Computed values

crystal & symmetry & method & remark & formation energy [eV/atom] \\
\hline
Ag$_{5}$Si & No. 38 & PBEsol & - & 0.1 \\
Ge$_{2}$H$_{7}$NS & No. 9 & r²SCAN+rVV10+SOC & doubtful: it includes the strain energy of another functional's geometry & -0.1 \\
Ca$_{8}$Cu & No. 225 & HSE06 & doubtful: it includes the strain energy of another functional's geometry & 0.0 \\
IrCo$_{2}$NiGe$_{4}$ & No. 6 & r²SCAN+rVV10 & - & -0.2 \\